Q: What does PBEsol ΔSCF on r²SCAN+rVV10 geometries give for a C atom (bonded to 2 H, O and C) of intact adsorbed EtOH on TiO₂(001) (anatase, hydroxylated, terminal OH at 4.7 nm⁻²) (coverage 0.78 per nm²) (remark: the real surface's full reconstruction is left out)?
A: The C 1s BE (vs. E_vac of the adsorbate-free surface, one-point calibration to experiment) is 292.22 eV.

Task: estimate the PBEsol ΔSCF on r²SCAN+rVV10 geometries result for a C atom (in CH3; bonded to 3 H, and to Ag of the surface) of the adsorbed product of the step AlMe3 → AlMe2* + Me* on bare Ag(111) (coverage 0.87 per nm²) (remark: its lab check passed, but had no case like this; the product may have lower forms).
Answer: binding energy of the C 1s photoemission line (zero at the Fermi level, calibrated using one measured line) 282.70 eV

Q: What does PBEsol ΔSCF on r²SCAN+rVV10 geometries give for a C atom (in C2H3O2, which has no bond to the surface; bonded to 2 O and C) of reacted acetic acid (split into C2H3O2 (with no bond to the surface) and H (on N)) on GaN(101̄0) fully covered with Ga-NH₂ and N-H groups (one NH₂ per top Ga, one H per top N) (coverage 1.01 per nm²) (remark: its lab check passed, but had no case like this; other products may be lower)?
A: The C 1s BE (vs. E_vac of the adsorbate-free surface, one-point calibration to experiment) is 291.95 eV.

Task: estimate the r²SCAN ΔSCF on r²SCAN+rVV10 geometries result for a C atom (bonded to 2 F and C, and to As of the surface) of intact adsorbed hexafluorobutadiene on bare GaAs(110) (coverage 0.74 per nm²) (remark: its lab check passed, but had no case like this).
Answer: C 1s BE (vs. E_vac of the adsorbate-free surface, one-point calibration to experiment) 294.06 eV